| compound | symmetry | system | theory | remark | result |
|---|---|---|---|---|---|
| Pt7ZnCu | P312 | - | DFT-PBEsol | - | bulk modulus B$_{0}$ 257 GPa |
| Al2B2P3Sb | R3m | - | DFT-PBEsol | - | c$_{13}$ 49.06 GPa; c$_{33}$ 236.0 GPa; c$_{44}$ 48.48 GPa; isotropic Poisson ratio (VRH) 0.248; empirical-model Hv 9.062 GPa; aggregate compressional wave velocity V$_{P}$ 7.237 km/s |
| Na$_{2}$SrSnCl$_{6}$ | No. 146 | Zn$_\text{Na}$ center (site 1 of 2), site fraction 1/8 | TASK | - | total spin magnetic moment of the cell 1 Bohr magnetons; maximum local spin moment 0.510 Bohr magnetons |
| ZrTiSe$_{4}$ | No. 10 | Li$_\text{Ti}$ center, site fraction 1/4 | HSE06+D3(BJ) | doubtful: this method may have relaxed the cell to another structure than the given one | density of states N(E) averaged over approximately E$_{F}$ ± 0.4 eV 0.205 states/eV per atom |
| La$_{3}$YGa$_{4}$ | No. 123 | - | DFT (r2SCAN) | - | lattice parameter along the a axis 3.710 Å; c-axis length 14.97 Å |
| sodium hydrogen difluoride | No. 58 | (001) surface, film 6.9 angstroms in thickness | SCAN+rVV10 | doubtful: it includes the strain energy of another functional's geometry | surface formation energy 0.40 J m-2 |
| FePtNi | - | (100) film, around 8 Å in thickness, indices relative to the ordered structure's axes, outermost Fe exchanged for Co | DFT-PBEsol | - | mean nearest-neighbour distance 2.513 Å; out-of-plane distance between the outermost atoms 6.357 Å; first-neighbor distance from a substitutional site to the film's host atoms 2.469 Å |
| Ba$_{2}$NiB$_{2}$O$_{6}$ | No. 12 | (010) surface, film 7.9 angstroms in thickness | rMS-RPBEl | - | conduction band minimum below the vacuum level 3.17 eV |
| La$_{3}$Bi$_{2}$Se | No. 164 | - | DFT (r2SCAN) | - | c$_{33}$ 82.59 GPa; c$_{44}$ 47.09 GPa; isotropic Poisson ratio (VRH) 0.261; aggregate compressional wave velocity V$_{P}$ 3.656 km/s; transverse acoustic velocity v$_{T}$ in polycrystalline form 2.079 km/s; θ$_{D}$^el 212.4 K |
| HfPdNiAl | No. 164 | - | r2SCAN+rVV10 | - | volume 15.4 A^3/atom |
| Zn$_{6}$S$_{5}$Te | No. 5 | - | HISS | - | calculated minimum direct band gap 3.165 eV; directionally averaged hole effective mass (harmonic mean) 0.427 m_e |
| InGa4P3NSb | Cm | - | WC | doubtful: it includes the strain energy of another functional's geometry | formation energy per atom -0.21 eV per atom |